DFT results

Te2O5 (P21) by r2SCAN, static, by perturbation theory → directional maximum of static d_SHG for like polarizations 26.83 pm/V, static powder SHG coefficient 15.25 pm/V